First-principles data

formula & system & functional & remark & initial-state Sn 3d core-level binding energy shift relative to the pristine crystal for an atom 2.5 Å from the defect center [eV] & initial-state Sn 3d core-level binding energy shift relative to the pristine crystal for an atom 2.8 Å from the defect center [eV] & initial-state Sn 3d core-level binding energy shift relative to the pristine crystal for an atom 4.1 Å from the defect center [eV] & initial-state Sn 3d core-level binding energy shift relative to the pristine crystal for an atom 4.7 Å from the defect center [eV] \\
\hline
rutile SnO$_{2}$ & nitrogen–niobium defect pair ($\mathrm{N_{O}}$–$\mathrm{Nb_{Sn}}$), in the q = 0 charge state & r²SCAN & such values missed their lab check, which had only other elements & 0.05 & -0.11 & 0.04 & -0.09 \\